Calculated properties

DFT (r2SCAN) predicts that the coincidence interface of Rh(111) with Ti-terminated TiN(111) (commensurate 16:13 interface supercell, rotated 13.9°, TiN strained -0.4%/-0.4%) (remark: an idealized interface) has a lowest formation energy of an interfacial Rh vacancy (against bulk Rh) of 1.38 eV and a lowest formation energy of an interfacial Rh interstitial (against bulk Rh) of 4.69 eV.

DFT (r2SCAN) predicts that the coincidence interface of Rh(111) with Si-terminated 3C-SiC(111) (commensurate 4:3 interface supercell, rotated 30°, SiC strained 0.7%/0.7%) (remark: an idealized interface) has a lowest formation energy of an interfacial Rh vacancy (against bulk Rh) of 1.44 eV and a lowest formation energy of an interfacial Rh interstitial (against bulk Rh) of 3.52 eV.